rock-salt InAs [Fm-3m] / DFT (PBEsol) / ρ_calc: 6.962 g/cc / average nearest-neighbor distance: 2.828 Å / unit-cell parameter a: 5.657 Å / shortest interatomic distance involving In: 2.828 Å; vs experiment: InAs (F-43m): density 5.67 g/cm³
SnGe [C2/m] / optB86b-vdW / volume per atom: 23.5 Å3/atom
Ni₂RuSi₆ [P3̄m1, No. 164] / DFT (PBE) / calculated band gap: 0.00 eV
MnBaPAs [I4/mmm, No. 139], +0.8% biaxial strain in the (110) plane / DFT (PBEsol) (remark: doubtful) / near-Fermi-level density of states (DOS, window half-width ≈ 0.2 eV): 0.399 states/eV per atom / strain energy: 1.159 meV atom⁻¹
AlNaSi [P4/nmm, No. 129] / DFT (PBEsol) (remark: doubtful) / near-Fermi-level density of states (DOS, window half-width ≈ 0.2 eV): 0.140 states/eV per atom
HfZn₄SiO₈ [I4̄, No. 82] / DFT (PBEsol) / ρ_calc: 5.722 g/cc / average nearest-neighbor distance: 1.830 Å / unit-cell parameter a: 7.144 Å / unit-cell parameter c: 6.780 Å / average Hf-site bond length (4 nearest neighbors): 1.936 Å
CaCl2-type vanadium dioxide [Pnnm, No. 58] / DFT (PBE) / formation energy: -2.37 eV per atom; vs experiment: VO2 (P21/c): formation enthalpy -717.6 kJ/mol (298.15 K)
Ni₄Pt₃Fe₅ [Pm, No. 6], +2.4% biaxial strain in the (001) plane / DFT (PBEsol) / magnetic moment per atom: 1.46 μB/atom